Calculated properties

NiO6SnTe (space group No. 163) | r2SCAN+U shifted to the HSE06 gap | n(E ⊥ c) at 589 nm 2.02 | refractive index n_c at 589 nm 1.95
F6KTlZn (space group No. 163) | r2SCAN shifted to the HSE06 gap | n(E ⊥ c) at 589 nm 1.49 | refractive index n_c at 589 nm 1.45
BaK2Se4Zn2 (space group No. 12) | r2SCAN+rVV10 shifted to the HSE06 gap | n at 589 nm along the indicatrix axis 17° from the crystallographic c axis 2.22 | refractive index along the b axis at 589 nm 2.28 | refractive index at 589 nm for light polarized at 12° to a 2.28
MgO4Ru (space group No. 13) | r2SCAN shifted to the HSE06 gap | refractive index along the b axis at 589 nm 2.65 | n at 589 nm along the indicatrix axis 28° from the crystallographic c axis 3.11 | refractive index at 589 nm for light polarized at 25° to a 3.40